[HSE06 on r²SCAN geometries] non-crystalline InGaZnO₄, Zn atom (bonded to 4 O; 3.40 Å from the defect) at interstitial H (charge +1; as a hydroxyl; nearest metals Ga at 2.3 Å, Zn at 2.6 Å, In at 2.8 Å, In at 2.9 Å and In at 3.0 Å) (remark: such values missed their lab check; a learned potential made the glass; includes a lasting rearrangement of the glass): ⁶⁷Zn NMR quadrupolar coupling parameter C_Q = 24.4 MHz